Calculations on the removal of one surface atom as GeH3(g) on Ge(111) bearing one H per top Ge atom, following adsorption of 4.8 H per nm² (1.25 nm^2 surface supercell) with rev-vdW-DF2//r2SCAN+rVV10 (remark: not checked against measurements; a rebuilt layer, which a real surface needn't reach; an upper bound) yield a removal energy (at the easiest site found, with any ligands taken from the surface) of 2.59 eV.